Computed values

Mo5W3N8 in Cm, #8 was studied in GGA-PBE (remark: doubtful: it includes the strain energy of another functional's geometry), where its formation enthalpy equals -0.34 eV/atom.

Ti2PtAg in P4/mmm was studied in SCAN (remark: doubtful: it includes the strain energy of another functional's geometry), where its formation enthalpy equals -0.56 eV/atom.